Calculated properties

Q: What does r2SCAN+U+rVV10 give for WSeF<sub>2</sub> [Cmme]?
A: The density ρ is 7.14 g cm⁻³ and the decomposition energy (negative if stable) is 86 meV per atom.

Task: estimate the r2SCAN+rVV10 result for Fe<sub>3</sub>VS<sub>4</sub> (iron vanadium sulfide) [Cc].
Answer: density ρ 4.84 g cm⁻³, decomposition energy (negative if stable) 39 meV per atom and cohesive energy (E<sub>coh</sub>) 4.70 eV/atom